Task: estimate the r2SCAN result for a Zn atom (neighbours O at 1.94, 1.98 and 2.02 Å; nearest metal Ga at 2.84 Å; 2.06 Å from the defect) at an O vacancy holding one H (charge 0; as H on metal; the missing O was bonded to 1 In, 1 Ga and 2 Zn; nearest metals Ga at 1.8 Å, Zn at 2.1 Å, In at 2.4 Å, Zn at 2.5 Å and Ga at 3.5 Å) in amorphous InGaZnO4 (cooled at 3 K/ps) (remark: a learned potential made the glass; it may ionize in a larger cell; this form is never the stable one in HSE06).
Answer: l = 0 component of the spin population in the atom's PAW augmentation sphere 0.047 electrons, p spin population ρ_p inside the atom's PAW sphere 0.049 electrons and net spin of d character in the atom's projector augmented-wave sphere 0.009 electrons